DFT results

HSE06 predicts that SrCoS2O8 (C2/m) has an average Sr-site bond length (10 nearest neighbors) of 2.812 Å.